We ran LAK on ordered Ge0.2Si0.8C [R3m] (remark: doubtful: it includes the strain energy of another functional's geometry) and found that its formation energy per atom is -0.15 eV atom⁻¹.
When Co7GeSi [P3m1] is calculated with MACE-MPA-0 (machine-learned potential), the formation energy per atom is -0.12 eV atom⁻¹.
When CrN2W [P3m1] is calculated with SCAN (remark: doubtful: it includes the strain energy of another functional's geometry), the formation energy per atom is -0.43 eV atom⁻¹.
When CaF2-type Ga2Pt is calculated with MS2, the formation energy per atom is -0.60 eV atom⁻¹.
When Ge2N4Si [Pm] is calculated with PBE (remark: doubtful: it includes the strain energy of another functional's geometry), the formation energy per atom is -0.37 eV atom⁻¹.
We ran PBEsol on ordered ZnS0.6Se0.4 [R3m] and found that its formation energy per atom is -0.74 eV atom⁻¹.
We ran PBE on CGePbSn [P3m1] (remark: doubtful: it includes the strain energy of another functional's geometry) and found that its formation energy per atom is 0.79 eV atom⁻¹.
We ran PBE on Nb2O10TaV [Pm] (remark: doubtful: it includes the strain energy of another functional's geometry) and found that its formation energy per atom is -2.57 eV atom⁻¹.